Computed values

Calculations on the (010) surface of Ba3P4 (space group Fdd2) (13.8 Å film) with CHGNet 0.3.0 (machine-learned potential) yield an E_surf of 0.2 J/m2. Calculations on the (110) surface of zinc-blende GaAs (space group F-43m) (22.0 Å film) with MS2 (remark: doubtful: it includes the strain energy of another functional's geometry) yield an E_surf of 0.7 J/m2. As measured, it has a surface energy of 0.76 J/m² (single crystal, (110) face, double cantilever beam). Calculations on the (110) surface of GeSiO4 (space group C2221) (15.0 Å film) with MACE-MPA-0 (machine-learned potential) yield an E_surf of 0.9 J/m2. With PBEsol, we obtain for a (100)-oriented alpha-cristobalite-like CO2 surface (6.0-Å-thick slab) an E_surf of 0.1 J/m2. Calculations on a (100)-oriented CaSb2 surface (space group Cmcm) (11.4-Å-thick slab) with SevenNet-l3i5 (machine-learned potential) yield an E_surf of 0.4 J/m2. With MACE-MPA-0 (machine-learned potential), we obtain for a (11-20)-oriented WC-type NbN surface (5.8-Å-thick slab) an E_surf of 2.4 J/m2. With PBEsol, we obtain for a (11-20)-oriented GeSi3C3Sn surface (space group R3m) (5.0-Å-thick slab) an E_surf of 1.3 J/m2. Calculations on the (110) surface of NiSi2 (space group Fm-3m) (5.8 Å film) with SevenNet-0 (machine-learned potential) yield an E_surf of 0.9 J/m2. With r²SCAN, we obtain for a (11-20)-oriented Al5N2P2As surface (space group R3m) (7.1-Å-thick slab) (remark: doubtful: it includes the strain energy of another functional's geometry) an E_surf of 0.4 J/m2. With PBE, we obtain for a (001)-oriented Mn2Ru3 surface (space group Immm) (19.9-Å-thick slab) (remark: not the ground state) an E_surf of 2.7 J/m2. With LDA, we obtain for a (010)-oriented KNO3 phase IV surface (7.9-Å-thick slab) an E_surf of 0.4 J/m2. With PBE, we obtain for a (10-10)-oriented wurtzite CdSe surface (space group P6_3mc) (7.5-Å-thick slab) (remark: doubtful: it includes the strain energy of another functional's geometry) an E_surf of 0.2 J/m2. Calculations on a (110)-oriented PbSnTe2 surface (space group P4/mmm) (9.5-Å-thick slab) with r²SCAN yield an E_surf of 0.2 J/m2. Calculations on a (100)-oriented Ag3PS4 surface (space group Pmn2_1) (11.3-Å-thick slab) with LAK (remark: doubtful: it includes the strain energy of another functional's geometry) yield an E_surf of 0.3 J/m2. With SevenNet-l3i5 (machine-learned potential), we obtain for a (10-10)-oriented NiAs-type RhBi surface (3.6-Å-thick slab) an E_surf of 0.7 J/m2. With PBE, we obtain for the (11-20) surface of In2AlP3 (space group P3m1) (6.2 Å film) an E_surf of 0.7 J/m2.